DFT results

At the hybrid DFT (HSE06) level, a Ba_{Hf}-Ti_{Hf} pair in monoclinic hafnium dioxide (P21/c) (charge -1, spin 1/2, about C1 symmetry, nucleus: O with 3 Hf at 2.05 to 2.11 Å, 2.59 Å from the atom with the most spin) (remark: this charge is never the stable one) shows an atomic p spin population ρ_p (PAW sphere) of 0.024 electrons. At the hybrid DFT (HSE06) level, a Li_{Ga}-Sn_{Ga} pair in wurtzite gallium(III) nitride (P63mc) (charge 0, spin 1/2, about C1 symmetry, nucleus: N with 4 Ga at 1.95 Å, 2.99 Å from the atom with the most spin) shows an atomic p spin population ρ_p (PAW sphere) of 0.035 electrons. According to hybrid DFT (HSE06), Cr_{Al} in α-aluminium oxide (R-3c) (charge +1, spin 1, about C1 symmetry, nucleus: O with 1 Cr at 1.85 Å and 3 Al at 1.89 to 2.03 Å, 1.85 Å from the atom with the most spin) has an atomic p spin population ρ_p (PAW sphere) of -0.006 electrons. At the hybrid DFT (HSE06) level, Os_{Al} in wurtzite aluminium nitride (P63mc) (charge +3, spin 1, about C3v symmetry, nucleus: N with 4 Al at 1.86 to 1.91 Å, 3.7 Å from the atom with the most spin, mean of 6 alike) shows an atomic p spin population ρ_p (PAW sphere) of 0.006 electrons. At the hybrid DFT (HSE06) level, an Al_{Ge}-Ga_{Ge} pair in argutite (germanium oxide) (charge 0, spin 1, about Cs symmetry, nucleus: O with 2 Ge at 1.85 to 1.89 Å and 1 Al at 1.89 Å, 2.68 Å from the atom with the most spin, mean of 2 alike) shows an atomic p spin population ρ_p (PAW sphere) of 0.032 electrons. According to hybrid DFT (HSE06), a Cl_{O}-Ge_{Zr} pair in monoclinic zirconium oxide (P21/c) (charge 0, spin 1/2, on the O site with 3 Zr at a mean 2.09 Å, about C1 symmetry, nucleus: O with 3 Zr at 2.13 to 2.28 Å and 1 Ge at 2.16 Å, 2.16 Å from the atom with the most spin) (remark: this charge is never the stable one) has an atomic p spin population ρ_p (PAW sphere) of 0.076 electrons. At the hybrid DFT (HSE06) level, N on O's site next to a vacancy of Y in cubic Y2O3 (Ia-3) (charge -3, spin 1/2, on the Y site with 6 O at a mean 2.28 Å, about C1 symmetry, nucleus: N with 3 Y at 2.22 to 2.31 Å, part of the defect and with the most spin) shows an atomic p spin population ρ_p (PAW sphere) of 0.520 electrons. According to hybrid DFT (HSE06), Ag_{Si} in β-trisilicon tetranitride (P63/m) (charge 0, spin 3/2, about Cs symmetry, nucleus: N with 2 Si at 1.71 Å and 1 Ag at 2.05 Å, 3.07 Å from the atom with the most spin) has an atomic p spin population ρ_p (PAW sphere) of 0.334 electrons.